Simulation summary

r2SCAN+rVV10 and r2SCAN run on Ca4BiSbO (space group I4mm) finished: strongest infrared line = 339 cm-1, strongest infrared line's intensity = 1667 km/mol, total infrared intensity = 3813 km/mol, highest polar longitudinal frequency = 385 cm-1
DFT (r2SCAN) run on 6H-SiC (space group P6_3mc) finished: strongest infrared line = 800 cm-1, strongest infrared line's intensity = 1694 km/mol, total infrared intensity = 2584 km/mol, highest polar longitudinal frequency = 978 cm-1; vs measured: SiC (cubic, F-43m): zone-centre LO phonon = 972.2 cm⁻¹ (298 K, Raman scattering)
r2SCAN+rVV10 and r2SCAN run on Ga4SnSb2Se (space group I-42m) finished: strongest infrared line = 190 cm-1, strongest infrared line's intensity = 245 km/mol, total infrared intensity = 1208 km/mol, highest polar longitudinal frequency = 240 cm-1
r2SCAN+rVV10 and r2SCAN run on chalcopyrite CdSnP2 (space group I-42d) finished: strongest infrared line = 311 cm-1, strongest infrared line's intensity = 453 km/mol, total infrared intensity = 1354 km/mol, highest polar longitudinal frequency = 360 cm-1
r2SCAN+U and HSE06 run on β′-LiNiPO4 finished: strongest infrared line = 909 cm-1, strongest infrared line's intensity = 1139 km/mol, total infrared intensity = 4565 km/mol, highest polar longitudinal frequency = 1187 cm-1
DFT (r2SCAN) run on antifluorite K2O finished: strongest infrared line = 215 cm-1, strongest infrared line's intensity = 887 km/mol, total infrared intensity = 887 km/mol, highest polar longitudinal frequency = 354 cm-1
DFT (r2SCAN) run on Ca4ZrTi3Si4O20 (space group P-1) finished: strongest infrared line = 472 cm-1, strongest infrared line's intensity = 7209 km/mol, total infrared intensity = 41700 km/mol, highest polar longitudinal frequency = 1020 cm-1
r2SCAN and PBEsol+U run on V4SiTe4S4 (space group F-43m) finished: strongest infrared line = 361 cm-1, strongest infrared line's intensity = 428 km/mol, total infrared intensity = 703 km/mol, highest polar longitudinal frequency = 412 cm-1
PBEsol+U run on CaRhF6 (space group R-3) finished: strongest infrared line = 566 cm-1, strongest infrared line's intensity = 1127 km/mol, total infrared intensity = 2502 km/mol, highest polar longitudinal frequency = 657 cm-1
r2SCAN+U and HSE06 run on NbVO4 (space group P2/c) finished: strongest infrared line = 305 cm-1, strongest infrared line's intensity = 1808 km/mol, total infrared intensity = 9418 km/mol, highest polar longitudinal frequency = 847 cm-1
DFT (r2SCAN) run on pyroxene-type BiGaO3 finished: strongest infrared line = 342 cm-1, strongest infrared line's intensity = 1044 km/mol, total infrared intensity = 4284 km/mol, highest polar longitudinal frequency = 727 cm-1
r2SCAN and HSE06 run on CdCr2Se4 spinel finished: strongest infrared line = 256 cm-1, strongest infrared line's intensity = 918 km/mol, total infrared intensity = 1119 km/mol, highest polar longitudinal frequency = 287 cm-1
r2SCAN+U run on hexagonal perovskite BaNiO3 finished: strongest infrared line = 488 cm-1, strongest infrared line's intensity = 1506 km/mol, total infrared intensity = 2707 km/mol, highest polar longitudinal frequency = 668 cm-1
r2SCAN and HSE06 run on K2Cu(CO3)2 (space group Fdd2) finished: strongest infrared line = 1312 cm-1, strongest infrared line's intensity = 2770 km/mol, total infrared intensity = 6744 km/mol, highest polar longitudinal frequency = 1607 cm-1
DFT (r2SCAN) run on Y4Ti3O12 (space group P-1) finished: strongest infrared line = 542 cm-1, strongest infrared line's intensity = 1449 km/mol, total infrared intensity = 21680 km/mol, highest polar longitudinal frequency = 836 cm-1
DFT (r2SCAN) run on NaMg4(AsO4)3 (space group I-42d) finished: strongest infrared line = 804 cm-1, strongest infrared line's intensity = 1718 km/mol, total infrared intensity = 10450 km/mol, highest polar longitudinal frequency = 909 cm-1
r2SCAN+rVV10 and r2SCAN run on BaAs (space group P-62m) finished: strongest infrared line = 99 cm-1, strongest infrared line's intensity = 94.9 km/mol, total infrared intensity = 310 km/mol, highest polar longitudinal frequency = 169 cm-1
r2SCAN+U and HSE06 run on layered LiCrO2 finished: strongest infrared line = 467 cm-1, strongest infrared line's intensity = 1758 km/mol, total infrared intensity = 2753 km/mol, highest polar longitudinal frequency = 726 cm-1
DFT (r2SCAN) run on ScIn(BO3)2 (space group R-3) finished: strongest infrared line = 1226 cm-1, strongest infrared line's intensity = 5633 km/mol, total infrared intensity = 9640 km/mol, highest polar longitudinal frequency = 1386 cm-1
r2SCAN+rVV10 and r2SCAN run on LiSrSb (space group Pnma) finished: strongest infrared line = 121 cm-1, strongest infrared line's intensity = 131 km/mol, total infrared intensity = 740 km/mol, highest polar longitudinal frequency = 349 cm-1
DFT (r2SCAN) run on Cs2C2O4 (space group P2_1/c) finished: strongest infrared line = 1570 cm-1, strongest infrared line's intensity = 1194 km/mol, total infrared intensity = 3378 km/mol, highest polar longitudinal frequency = 1623 cm-1
r2SCAN+U and HSE06 run on NiSnO3 (space group R-3) finished: strongest infrared line = 457 cm-1, strongest infrared line's intensity = 847 km/mol, total infrared intensity = 3084 km/mol, highest polar longitudinal frequency = 665 cm-1
r2SCAN+rVV10 and r2SCAN run on BaHI (space group P4/nmm) finished: strongest infrared line = 695 cm-1, strongest infrared line's intensity = 2728 km/mol, total infrared intensity = 3963 km/mol, highest polar longitudinal frequency = 914 cm-1
r2SCAN+rVV10 and HSE06 run on CrPSe3S (space group C2/m) finished: strongest infrared line = 453 cm-1, strongest infrared line's intensity = 822 km/mol, total infrared intensity = 1597 km/mol, highest polar longitudinal frequency = 492 cm-1
r2SCAN+rVV10 and r2SCAN run on NaYSe2 (space group R-3m) finished: strongest infrared line = 156 cm-1, strongest infrared line's intensity = 797 km/mol, total infrared intensity = 1052 km/mol, highest polar longitudinal frequency = 244 cm-1
DFT (r2SCAN) run on β-SiB3 finished: strongest infrared line = 911 cm-1, strongest infrared line's intensity = 216 km/mol, total infrared intensity = 644 km/mol, highest polar longitudinal frequency = 1080 cm-1
DFT (r2SCAN) run on Mg6SnO8 (space group Fm-3m) finished: strongest infrared line = 371 cm-1, strongest infrared line's intensity = 4204 km/mol, total infrared intensity = 8665 km/mol, highest polar longitudinal frequency = 694 cm-1
DFT (r2SCAN) run on K2Ga3 (space group I4/mmm) finished: strongest infrared line = 93 cm-1, strongest infrared line's intensity = 125 km/mol, total infrared intensity = 302 km/mol, highest polar longitudinal frequency = 200 cm-1
DFT (r2SCAN) run on Lu3AlO6 (space group R-3) finished: strongest infrared line = 289 cm-1, strongest infrared line's intensity = 1461 km/mol, total infrared intensity = 7571 km/mol, highest polar longitudinal frequency = 676 cm-1
r2SCAN+rVV10 and PBEsol+U run on Mn2Zr3Se8 (space group C2/m) finished: strongest infrared line = 123 cm-1, strongest infrared line's intensity = 1550 km/mol, total infrared intensity = 6637 km/mol, highest polar longitudinal frequency = 261 cm-1
DFT (r2SCAN) run on SrSbF5 (space group Pbcm) finished: strongest infrared line = 301 cm-1, strongest infrared line's intensity = 319 km/mol, total infrared intensity = 1971 km/mol, highest polar longitudinal frequency = 553 cm-1
r2SCAN+U and HSE06 run on double perovskite Ca2FeTaO6 finished: strongest infrared line = 211 cm-1, strongest infrared line's intensity = 1929 km/mol, total infrared intensity = 12666 km/mol, highest polar longitudinal frequency = 755 cm-1